DFT results

Calculations on ordered PbTe₀.₅S₀.₅(110) surface [P4/mmm, no. 123] (6.3 Å slab) with HSE03 yield an ionization potential (IP) of 4.53 eV.
With DFT-LDA, we obtain for ordered Cd₀.₂Zn₀.₈Se(100) surface [I4̄m2, no. 119] (8.2 Å slab) an ionization potential (IP) of 5.74 eV.
With SCAN, we obtain for a 2D sheet of ordered Sc₂S₁.₅Se₁.₅ an ionization potential (IP) of 6.90 eV.
With r2SCAN+rVV10, we obtain for ordered Mg₀.₅Zn₀.₅O(001) surface [I4₁/amd, no. 141] (10.6 Å slab) an ionization potential (IP) of 4.66 eV.
With PBE+D4, we obtain for wurtzite AlN(101̄0) surface (8.1 Å slab) an ionization potential (IP) of 5.59 eV. As measured, AlN (P63mc) has an ionisation energy of 9.5 eV (air-exposed epitaxial film, unchanged after sputter and anneal, synchrotron ARUPS).
With GGA-PBE, we obtain for a 2D sheet of TiPtSe₂STe (remark: doubtful) an ionization potential (IP) of 4.67 eV.
Calculations on a neutral Cl vacancy in a sheet of TiAsCl (36-atom cell) with HSEsol (remark: doubtful) yield an ionization potential (IP) of 4.41 eV.
With GGA-PBE, we obtain for NbP(110) surface [I4₁md, no. 109] (8.2 Å slab) an ionization potential (IP) of 3.80 eV.
Calculations on scheelite CaWO₄(001) surface (11.5 Å slab) with GGA-PBEsol yield an ionization potential (IP) of 7.44 eV.
Calculations on wurtzite ZnS(112̄0) surface (5.8 Å slab) with GGA-PBE yield an ionization potential (IP) of 6.24 eV. Experiment gives ZnS (phase not stated) an ionisation energy of 7.5 eV (photothreshold).
Calculations on a 2D sheet of Sn₂PtS₃Se₃ [Cm, no. 8] (2 ML) with rVV10 (remark: doubtful) yield an ionization potential (IP) of 5.95 eV.
With GGA-PBEsol, we obtain for ordered Cd₀.₅Zn₀.₅S(112̄0) surface [R3m, no. 160] (7.9 Å slab) an ionization potential (IP) of 6.12 eV.